Calculated properties

| compound | symmetry | system | functional | remark | result |
|---|---|---|---|---|---|
| ZrCl4 adsorbed on hydroxylated MgO(111), with 13.1 bridging OH per nm² | - | coverage 1.09 × 10¹⁴ cm⁻², molecular state | RPBE-D3//r²SCAN+rVV10 | not checked against measurements | adsorbate binding energy E_b (more negative = stronger binding) -2.36 eV |
| monoclinic HfO2 | P21/c | La on Hf's site next to interstitial Cu, charge -1, spin 1/2, about C1 symmetry, nucleus: Hf with 7 O at 2.10 to 2.26 Å and 1 Cu at 2.69 Å, 2.69 Å from the atom with the most spin | r²SCAN on HSE06 geometries | this charge is never the stable one | Voronoi atomic spin population ρ 0.095 electrons |
| amorphous InGaZnO4 generated with a cooling rate of 270 K/ps | - | O atom (neighbours Zn at 1.99 Å (which has 3 O), Ga at 1.99 Å (5 O), Ga at 2.05 Å (5 O), In at 2.20 Å (6 O); 2.74 Å from the defect) at an O vacancy (charge 0; the missing O was bonded to 1 Ga and 2 Zn; nearest metals Ga at 1.5 Å, Zn at 1.7 Å, Zn at 1.9 Å, Ga at 2.7 Å and Ga at 2.7 Å), smeared by 1 eV, energy axis anchored to the peak position measured for ZnO | r²SCAN with half a core hole | not checked against measurements; a learned potential made the glass; includes a lasting rearrangement of the glass | cross section at the 1st of 3 maxima in the O K-edge NEXAFS spectrum 1.49 Mb; O K-edge XAS peak cross-section (peak 2 of 3) 0.96 Mb; O K-edge XAS peak height (absolute cross section, 3rd of 3 peaks) 0.63 Mb |
| H_i defect in amorphous In-Ga oxide, cation ratio In:Ga = 1:1 | - | N = 180 atoms, sample 7, E_F − E_CBM = 0, with respect to ½H2 | r2SCAN | a learned potential made the glass; the activation energy is too high, to judge by measurements | E_form,min + E_mig (long-range), charge +1 0.06 eV |
| Q³ α-cristobalite SiO2(101) surface (4.9 SiOH nm⁻²) | - | band of the O-H stretch of OH bonded to Si and Y (one mode per cell) at the reacting site before the step Y-O-H* + HfCl4 → Y-O-HfCl3* + HCl (earlier: YCp3 binds at O-H and loses Cp as CpH, then H2O replaces the grafted group's Cp with OH, releasing CpH (twice)), supercell cross-section 1.6 nm² | PBEsol | not checked against measurements; one OH had gained or lost an atom beforehand, which the equation doesn't show | absolute IR intensity A per cell (E-field perpendicular to the surface) 30 km/mol |
| 4H-SiC | - | pair made of a vanadium dopant on a Si site and H at an interstitial site, Si(k) site, total magnetization 1 μ_B (q = -1) and 2 μ_B (q = -2) | r2SCAN | this method missed its lab check | (-2/-1) level relative to the valence band maximum 2.25 eV; (-2/-1) level's depth below the conduction band minimum 0.36 eV |
| C_O with an additional H near the a-SiO2/a-InGaZnO4 interface, model 2 | - | d_int = 6.6 Å (in a-InGaZnO4, from interface #1) | HSE06 | one site in one model; its depth differs with its charge | net spin moment, q = +3 0.00 Bohr magnetons |
| wurtzite ZnO | P63mc | N on O's site next to Na on Zn's site, charge -1, spin 1/2, about C3v symmetry, nucleus: Zn with 1 N at 1.93 Å and 3 O at 1.98 to 2.01 Å, 1.93 Å from the atom with the most spin, mean of 3 alike | DD-PBE0 on HSE06 geometries | the isotropic part lacks core polarization | a_iso(⁶⁷Zn) -27.1 MHz; ⁶⁷Zn dipolar hyperfine coupling T (A∥ = a_iso + 2T) -2.21 MHz |
| added nitrogen atom in amorphous Ti35Al15N50 | - | averaged over structural models, half occupation of the deepest site at equilibrium with ideal-gas N2 | r2SCAN | not checked against measurements; a learned potential made the glass | log10 of the gas pressure in bar at 25 °C -66.3; log10 of the gas pressure in bar at 100 °C -51.2; log10 of the gas pressure in bar at 400 °C -24.5 |
| hydrolytic cleavage of the aluminum–antimony bond of the AlSb model compound AlCl2(H2O)-SbH2 by H3O⁺ in aqueous acid | - | with 3 extra water molecules treated explicitly, 1 mol L⁻¹ etchant, via hydrolysis | PBE0-D3(BJ)/SMD//B3LYP-D4 | this method missed its lab check; the metal has fewer neighbors than in many solids, so may react far more easily than its film; the metal may hold too few waters; ωB97M-V's barriers on metals are below measured ones | Δ‡G at 25 °C (greatest increase from the reactants or any preceding local minimum) 44.7 kJ/mol; lg(k/s⁻¹) per bond from Eyring theory at 25 °C and c(etchant) = 1 mol/L 5.0 |
| bare SnO2 rutile (110) surface | - | surface O atom (bonded to 2 Sn, and to Mo of the adsorbate; 0.2 Å above the adsorbate-free surface's top heavy atom) beside reacted MoF6 (split into F5Mo (on O and Sn) and F (on Sn)), surface coverage 0.78 nm⁻² | r²SCAN ΔSCF on r²SCAN+rVV10 geometries | its lab check passed, but had no case like this; other products may be lower; less sure, as electrons probably drifted into a level that the hole pulls down | O 1s binding energy (referenced to the vacuum level of the adsorbate-free surface, calibrated to one measured line) 538.25 eV; O 1s chemical shift referenced to the substrate's own O 1s line 1.31 eV; O 1s XPS shift due to final-state effects, measured from the substrate's own peak -0.25 eV |
| a-InGaZnO (In:Ga:Zn = 3:1:1) | - | O atom (bonded to 3 In; to 3 In and 1 Ga without the defect; 2.68 Å from the defect) at an O vacancy (charge +2; the missing O was bonded to 4 In; nearest metals In at 2.2 Å, In at 2.6 Å, In at 2.7 Å, In at 3.1 Å and In at 3.6 Å) | LAK on r²SCAN geometries | such values missed their lab check; a learned potential made the glass | ¹⁷O C_Q 3.77 MHz |
| anatase TiO2 | I41/amd | Bi(Ti) center, total magnetization (μB): 1 for q = 0, 0 for q = -1 | HISS | one charge is never the lowest (negative U); the host also self-traps holes; such values missed their lab check | 0 K emission peak width (FWHM) for capture of a VBM hole by the -1 charge state 0.59 eV |
| the aqueous cleavage of the Ti-O bond of TiF3-OTi(OH)3 (a cluster model of TiO2) by HF | - | 3 further explicit waters, etchant at 1 mol/L, a path on which the metal first binds the new group | PBE0-D3(BJ)/SMD//B3LYP-D4 | this method missed its lab check; the metal has fewer neighbors than in many solids, so may react far more easily than its film; the metal may hold too few waters; ωB97M-V's barriers on metals are below measured ones; forms with a further bridge, which can be much lower, were left out | lg(k/s⁻¹) per bond from Eyring theory at 25 °C and c(etchant) = 1 mol/L 4.1 |
| elementary step CHC* → C2* + H* on RuSi(110) (CsCl structure, Ru/Si termination) precovered with 14.4 Si nm⁻² | - | cell cross-section 0.97 nm^2 | rev-vdW-DF2 | this method missed its lab check on clean surfaces' barriers; the barrier may be too high, as the path starts above the reactants' lowest state; the surface itself rearranges | ΔΔE_TS (covered − clean, each vs. gas phase) 0.28 eV |
| T-phase (P42/nmc) ZrO2 (101) film with 6 layers of metal ions and vacuum on both sides | - | indexed on a 3.6 × 3.6 × 5.2 Å cell, clean surfaces, 1 Sn substituting for Zr per 45 Å² cell, dopants in the surface cation layer | r²SCAN+rVV10 | not checked against measurements | mean Sn ECoN 4.5; average Sn bond length 2.050 Å; mean Sn Bader charge 2.45 e; average bond vector change in regions remote from the dopants 0.02 Å |
| reaction ZrCp2Cl2* + AlI3* → ZrCp2Cl* + AlClI3* on Al-terminated D023-ZrAl3(110) | - | - | r²SCAN+rVV10//rev-vdW-DF2 | the same calculation in rev-vdW-DF2 missed its lab check; a lower minimum lies just before the saddle; only an estimate, as no saddle converged; further bonds break past the saddle; the top lies below the separated reactants or products | activation barrier with respect to the separately adsorbed reactants 0.39 eV |
| a-InGaZnO (In:Ga:Zn = 2:1:3) | - | O atom (bonded to 1 Ga and 3 Zn; 2.81 Å from the defect) at interstitial H (charge +1; as a hydroxyl; nearest metals Ga at 2.4 Å, Zn at 2.6 Å, Zn at 2.7 Å, In at 2.7 Å and Ga at 3.0 Å) | r2SCAN | such values missed their lab check; a learned potential made the glass | ¹⁷O C_Q -3.54 MHz; electric field gradient asymmetry parameter 0.42 |
| rhombohedral LaAlO3 | R-3c | Sb(Al) center, total magnetization (μB): 1 for q = +1, 0 for q = 0 | HISS | one charge is never the lowest (negative U); such values missed their lab check | reorganization energy in charge state +1, from the optimized geometry of charge state 0 1.63 eV; Huang–Rhys factor in charge state +1, starting from the geometry of charge state 0 65; energy of the effective phonon mode at charge +1, 1D configuration coordinate for the +1/0 transition 22 meV; reorganization energy in charge state 0, from the optimized geometry of charge state +1 2.07 eV; Huang–Rhys factor in charge state 0, starting from the geometry of charge state +1 50; energy of the effective phonon mode at charge 0, 1D configuration coordinate for the +1/0 transition 38 meV |
| HfZrO4 | Pc | nearest-neighbor N(O)–N(O) pair, polar orthorhombic phase, Hf and Zr in alternate (001) planes, charge +3, spin 1/2, on the O site with 2 Hf and 1 Zr at a mean 2.11 Å and the O site with 2 Hf and 2 Zr at a mean 2.19 Å, about C1 symmetry, nucleus: O with 2 Zr at 2.14 to 2.31 Å and 2 Hf at 2.19 Å, 4.39 Å from the atom with the most spin | HSE06 | - | ¹⁷O HFC principal value A_ii (lowest in magnitude) -1.63 MHz; ¹⁷O HFC principal value A_ii (second largest in magnitude) -1.70 MHz; largest-magnitude principal value of the ¹⁷O hyperfine tensor -5.25 MHz; core-polarisation term of the isotropic ¹⁷O HFCC 0.90 MHz |
| Ti2CN | I41/amd | Ni(Ti) center, ordered alloy | PBEsol on r²SCAN geometries | not checked against measurements | defect formation energy of dissolved Ni, chemical potentials fixed by bulk Ni and bulk Ti 5.16 eV |
| transition state of the gas-phase oxidative addition Ru(acac)2(CO) + N2H4 → Ru(acac)2(NH2)2(CO) | - | singlet path, step 1 of 2; acac: acetylacetonate | ωB97X-D3(BJ) | spin-contaminated | length of the nitrogen–nitrogen bond that breaks during the reaction 1.43 Å; MBO(N–N), bond broken by the reaction 1.06; ruthenium–nitrogen distance of the shorter bond formed during the reaction 2.07 Å; Ru-N Mayer index, shorter of the reaction's new bonds 0.53; ruthenium–nitrogen distance of the longer bond formed during the reaction 2.41 Å; MBO of the longer Ru–N bond formed by the reaction 0.18 |
| clean Ge(001)-(2×1) surface | - | band of the antisymmetric As-H stretch of AsH2 bonded to Ge (one mode per cell) at the reacting site after the step AsH3(g) → AsH2* + H* (at the two atoms of one dimer (bare Ge and bare Ge)), supercell cross-section 2.6 nm² | PBEsol | the product may have lower forms | harmonic vibrational wavenumber ν̃ 2075 cm-1 |
| wurtzite AlN with Li on 4.17% of the cation sites and Ta on 4.17% of the cation sites | - | stress-free, one quasi-random Al44Li2Ta2N48 cell, lowest unconstrained path found for polarization reversal in 48 formula units | LDA | not checked against measurements | energy barrier to polarisation reversal, ΔE_b 78.2 meV per formula unit |
| single Mn adatom at a type-A step edge (square microfacet) of Pd(111) | - | - | transition-state theory on RPBE with PBEsol's prefactor | the same calculation in r2SCAN+rVV10 missed its lab check on barriers; the slab's magnetism may be an artefact; the prefactor is assumed, and may be tenfold off | push-out rate per path for descending the step at 25 °C 4.2e+08 s⁻¹; push-out rate per path for descending the step at 100 °C 2.4e+09 s⁻¹; push-out rate per path for descending the step at 250 °C 1.7e+10 s⁻¹; push-out rate per path for descending the step at 400 °C 5.1e+10 s⁻¹ |
| fourth transition state in the aqueous cleavage of the Si-O bond of Si(NH2)2(OH)-OSiH3 (a cluster model of silicon oxynitride) by F⁻ with NH4⁺ | - | 3 further explicit waters, etchant at 1 mol/L, its parts already together, associative path; at this point: Si-O breaks | B3LYP-D4/C-PCM | - | length of the Si–O bond to the leaving group 2.627 Å; magnitude of the imaginary frequency ν‡ 150 cm-1 |
| cubic Y2O3 | - | nearest-neighbor Ca(Y)–Zr(Y) pair, minimum-energy configuration at every charge state | DD-r²SCAN | not checked against measurements | defect relaxation volume for q = 0 -5.3 Å³; minimum dE_f/dε over defect orientations for biaxial tensile strain in the (001) plane, charge state 0 46 meV/%; biaxial strain coefficient of the defect formation energy ((001) plane, tensile positive), highest value over all orientations, charge state 0 60 meV/%; dE_f/dε for uniaxial stress ∥ [110] (ε > 0 in tension, q = 0, min. over orientations) 3 meV/%; maximum ∂E_form/∂ε over orientations, uniaxial tension along [110] with lateral relaxation, charge state 0 38 meV/% |
| amorphous indium zinc oxide with an atomic In:Zn ratio of 1:2 | - | In atom (neighbours O at 2.08, 2.13, 2.18, 2.19, 2.25 and 2.31 Å; nearest metal Zn at 3.04 Å), defect-free, melt-quenched sample 6 | HSE06 ΔSCF on r²SCAN geometries | not checked against measurements; a learned potential made the glass | In 3d core-level binding energy shift relative to the In average in the defect-free film -0.32 eV |
| gas-phase dissociation InCl2(hfac) → InCl(hfac) + Cl | - | hfac: hexafluoroacetylacetonato | PBE0-D3(BJ)//ωB97X-D3(BJ) | not checked against measurements | bond dissociation energy D_0 3.79 eV |
| TaP | I41md | self-supporting film (orientation (001), thickness 1.14 nm), non-symmetric slab, 8 layers of atoms, tantalum-terminated upper face decorated with ordered chlorine adatoms (9 nm⁻²), at 300 K, current parallel to the less resistive <100> axis in the film plane | PBEsol + non-self-consistent spin-orbit coupling on rescaled r²SCAN geometries | not checked against measurements; for the clean film: functionals differ widely on its moments | ballistic conductance normalised by that of the bare film for the same transport direction 0.723 |
| thermal ALD, Ni(EtCp)2/HCOOH, Ni on Ni(111) | - | doses: 10 Pa for 2 s then 100 Pa for 10 s, with 5 s purges | a mean-field microkinetic model on rev-vdW-DF2 (worse than guessing on published processes) | this model missed its lab check; may miss an oxide, with no Hubbard U; the model has no sink for the precursor's carbon, so any that stays limits growth; no growth of Ni, with solid C favoured; that may be false, as this functional puts deposition too far uphill | net growth per cycle (GPC) of Ni at 100 °C 0.00 atoms/nm²; net growth per cycle (GPC) of Ni at 200 °C 0.00 atoms/nm²; net growth per cycle (GPC) of Ni at 300 °C 0.00 atoms/nm² |
| beta-Si3N4 | - | nearest-neighbor B(Si)–Hf(Si) pair, q = 0, S = 1/2, approximate Cs symmetry | PBEsol on HSE06 geometries | - | total spin-up minus spin-down population of the B atoms -0.01 electrons; total spin-up minus spin-down population of the Hf atoms 0.00 electrons; total spin-up minus spin-down population of the N atoms 0.99 electrons; total spin-up minus spin-down population of the Si atoms 0.02 electrons |